Calculated properties

## substrate-free HfO$_{2}$ film with a thickness of 8 cation layers, cut parallel to the (101) plane of the polar Pca21 crystal, polar axis c, with 2 × (O replaced by 2 F) on each face per 36 Å² cell
r2SCAN+rVV10 results
remark: not checked against measurements; it may have no barrier to the lower form; only metastable
vertical distance from cation layer 7 to cation layer 8, counted from the surface with positive bound charge: 1.731 Å

## a-InGaZnO$_{4}$, O atom (bonded to 1 In and 2 Ga; 2.78 Å from the defect) at an O vacancy (charge 0; the missing O was bonded to 1 Ga and 3 Zn; nearest metals Ga at 1.5 Å, Zn at 1.5 Å, Zn at 2.6 Å, Zn at 2.7 Å and Ga at 3.6 Å)
HSE06 on r2SCAN geometries results
remark: such values missed their lab check; a learned potential made the glass
¹⁷O NMR quadrupolar coupling parameter C_Q: 5.61 MHz

## N-doped Pca2₁ Hf$_{0.5}$Zr$_{0.5}$O$_{2}$ with N substituting on 3.12% of the anion sublattice and compensating O vacancies on 1.56% of O sites, stress-free, one quasi-random Hf16Zr16O61N2 cell, uniform polarization reversal with the polar and spacer layers swapping roles
r2SCAN+rVV10 results
remark: not checked against measurements
activation barrier for ferroelectric switching: 64.8 meV per formula unit
energy difference between the reversed and initial states at fixed dopant positions: 33.7 meV per formula unit
spontaneous polarisation along c, taken as half the switched charge: 51.6 μC/cm2

## gas-phase dissociative ionization e⁻ + GeH2(thf) → GeH(thf)⁺ + H + 2 e⁻, thf: tetrahydrofuran
CCSD(T)//ωB97X-D3(BJ) results
remark: not checked against measurements
thermochemical threshold E$_{th}$(0 K): 8.85 eV

## dehydrated a-SiO$_{2}$ (1.4 free OH nm⁻², strained and exposed Si), HfCl4 adsorbed on a full inhibitor layer of aniline (bound by aniline → C6H6N* + H*; 1.4 per nm²), 1.45 nm² cell
transition-state theory on optB88-vdW//r2SCAN+rVV10 results
remark: not checked against measurements; one patch of a glass that a learned potential made; the slab has a lower form; with estimated vibrations
Arrhenius activation energy for molecular desorption (250 °C): 1.19 eV
log10 of the molecular desorption rate constant in s⁻¹ at 150 °C: 3.9
log10 of the molecular desorption rate constant in s⁻¹ at 250 °C: 6.6
log10 of the molecular desorption rate constant in s⁻¹ at 350 °C: 8.4

## dimerized Si(100)-(2×1) surface saturated with one Cl atom per dimer atom, GeH4 adsorbed, 1.18 nm² cell, gas at 10 Pa
transition-state theory on HSE06-D3(BJ)//r2SCAN+rVV10 results
remark: not checked against measurements
lg θ$_{eq}$ for molecular adsorption at 250 °C, with no reactions considered: -8.1

## gas-phase reaction GaMe2Cl + NH3 → GaMe2(NH2) + HCl
ωB97M-V//PBE0-D3(BJ) results
remark: not checked against measurements
reaction enthalpy change, ΔH$_{rxn}$ (298 K): 85.0 kJ mol⁻¹
Gibbs free energy of reaction at 298 K and 1 bar: 85 kJ mol⁻¹
Gibbs free energy of reaction at 500 K and 1 bar: 85 kJ mol⁻¹
Gibbs free energy of reaction at 700 K and 1 bar: 84 kJ mol⁻¹

## La-P co-doped m-Hf$_{0.5}$Zr$_{0.5}$O$_{2}$ (P21/c), 6.25 cat% La and 6.25 cat% P, stress-free, one quasi-random Hf14Zr14La2P2O64 cell
r²SCAN results
one third of the trace of the static dielectric tensor at fixed strain: 22.1
smallest principal value of ε$_{r}$^S (static): 17.0
middle eigenvalue of the static dielectric tensor at fixed strain: 19.1
largest principal static dielectric constant at fixed strain: 30.3

## oxygen vacancy near the HfO$_{2}$/Si(001) interface, 1.0 Å into the amorphous HfO2 from interface 2, the lower (001) face of Si against HfO2, at a site bonded to 1 Hf + 1 Si
TASK results
remark: one site in one model; a lower structure may be missing; the same calculation in HSE06 missed its lab check
effective correlation energy U_eff at charge state +1: 0.13 eV

## reaction Sc(CH$_{3}$NCH$_{2}$)* → Sc* + CH$_{3}$NCH$_{2}$* on Al/Sc-terminated Al$_{3}$Sc(111)
harmonic transition-state theory on RPBE//rev-vdW-DF2 results
remark: the saddle is mainly another motion than the bond's breaking
log10 of the forward rate constant in s⁻¹ at 200 °C: 1.2
log10 of the forward rate constant in s⁻¹ at 300 °C: 3.1
log10 of the forward rate constant in s⁻¹ at 400 °C: 4.5
log₁₀(k_−1/s⁻¹), reverse step, per site with θ = 1 for each reacting adsorbate, T = 300 °C: 8.1

## Nb(OEt)5 adsorbed on bare Cu(111), coverage 0.67 per nm², intact
r2SCAN+rVV10 results
adsorbate net charge from Bader analysis: -0.17 e
adsorption-induced work function change: -1.33 eV

## Pca2₁ Hf$_{0.5}$Zr$_{0.5}$O$_{2}$ with Ca on 6.25% and Nb on 12.5% of the cation sites, stress-free, one quasi-random Hf13Zr13Nb4Ca2O64 cell, single domain, axis 1 the long one and 3 along the polarization as counted from fluorite
PBEsol results
remark: not checked against measurements
e33: -1.58 C m⁻²
e31: -1.85 C m⁻²
e32: -1.72 C m⁻²
e15: -0.19 C m⁻²
e24: 0.88 C m⁻²

## gaseous MnOBr, name: bromooxomanganese
ωB97M-V//ωB97X-D3(BJ) results
remark: spin-contaminated
multiplicity of the most stable spin state: 5

## dissociation of adsorbed cyclo[C(CCH)CCHCHCH] into cyclo[C(CCH)CCCHCH]* and H* on Ir(211)
harmonic transition-state theory on optB88-vdW//rev-vdW-DF2 results
remark: the same calculation in rev-vdW-DF2 missed its lab check on barriers
log10 of the forward rate constant in s⁻¹ at 200 °C: 2.9
log10 of the forward rate constant in s⁻¹ at 300 °C: 4.9
log10 of the forward rate constant in s⁻¹ at 400 °C: 6.3
log₁₀(k_−1/s⁻¹), reverse step, per site with θ = 1 for each reacting adsorbate, T = 300 °C: 5.9

## gas-phase dissociative electron attachment e⁻ + SnCl2(OiPr) → SnCl2⁻ + OiPr
ωB97M-V//ωB97X-D3(BJ) results
remark: not checked against measurements
thermochemical threshold E$_{th}$(0 K): -0.21 eV

## solid Zr2(thd)2(OiPr)6, molecular crystal, space group P-1, 1 formula unit per primitive cell, an ordered model of a disordered crystal
PBE0-D4//rev-vdW-DF2 results
remark: the same calculation in rev-vdW-DF2 missed its lab check on differences between like compounds; melting and decomposition are ignored; this method overstates metal-organics' vapor pressures, on average over tenfold; a very soft mode may overstate the entropy and pressure
log10 of the 25 °C saturation vapor pressure in Pa: -4.4
log10 of the 150 °C saturation vapor pressure in Pa: 3.6
log10 of the 200 °C saturation vapor pressure in Pa: 5.6
log10 of the 250 °C saturation vapor pressure in Pa: 7.2
sublimation temperature at 1 Torr vapor pressure: 392 K

## polar orthorhombic (Pca21) ZrO2, clamped to the polar phase's (001) plane at 0% biaxial strain, in its own lowest orientation
PBEsol results
remark: not checked against measurements
minimum pseudocubic lattice parameter: 5.051 Å
intermediate pseudocubic lattice constant: 5.070 Å
longest edge of the pseudocubic cell: 5.257 Å

## Si–C bond cleavage by HF in the low-k organosilicate cluster model Si(OH)$_{2}$F-CH$_{3}$ in aqueous solution, 3 further explicit waters, etchant at 1 mol/L, an alternative to the lowest path found, associative path
PBE0-D3(BJ)/SMD//B3LYP-D4 results
remark: this method missed its lab check
largest free energy barrier at 25 °C measured from the reactants or any preceding minimum: 150.4 kJ mol⁻¹

## tetragonal tungsten disilicide (WSi$_{2}$) (I4/mmm), freestanding [001]-oriented nanowire, 1.03 nm in diameter,, 48 atoms per repeat, as W16Si32, 300 K, current along the wire
RPBE on rescaled r2SCAN geometries results
remark: not checked against measurements
ballistic conductance for a Fermi level shift of -0.2 eV: 11.6 G₀
ballistic conductance for a Fermi level shift of -0.1 eV: 8.67 G₀
ballistic conductance for a Fermi level shift of +0.1 eV: 4.83 G₀
ballistic conductance for a Fermi level shift of +0.2 eV: 6.59 G₀

## gaseous n-C4F9, name: nonafluorobutyl radical
ωB97M-V without VV10//ωB97X-D3(BJ) results
remark: not checked against measurements
α$_{iso}$ (static, electronic): 8.68 Å^3

## O vacancy in the vicinity of the a-InGaZn$_{4}$O$_{7}$/a-Al$_{2}$O$_{3}$ interface, 6.4 Å into the amorphous InGaZn4O7 from interface 1
HISS results
remark: one site in one model; a metastable level in HSE06; the glass itself may hold the carrier; a lower structure may be missing; the same calculation in HSE06 missed its lab check
(+2/+1) charge transition level above the VBM of amorphous InGaZn$_{4}$O$_{7}$: 2.94 eV

## aqueous [MoCl(OH)(H$_{2}$O)$_{4}$]⁺ ion, octahedral, quartet
ωB97M-V/SMD//B3LYP-D4 with no outer waters results
WBI of the Mo-Cl bond: 0.62
Mo–hydroxido Wiberg BO: 0.69
smallest Wiberg bond order among the Mo–OH2 bonds: 0.27
maximum Mo–OH₂ Wiberg bond index: 0.34

## dissociative attachment of a free electron to SiF$_{2}$Br$_{2}$ (gas phase, products SiFBr$_{2}$⁻ and F)
PBE0-D3(BJ)//ωB97X-D3(BJ) results
remark: not checked against measurements
thermochemical threshold E$_{th}$(0 K): 3.49 eV

## a-InZnO (In:Zn = 1:3), Zn atom (bonded to 4 O at 1.87 to 2.03 Å), defect-free, quenched sample 3
r²SCAN results
remark: such values missed their lab check; a learned potential made the glass; the sign means little, as η is near 1
⁶⁷Zn quadrupolar coupling constant C_Q: -25.0 MHz
asymmetry parameter of the nuclear quadrupole interaction: 0.92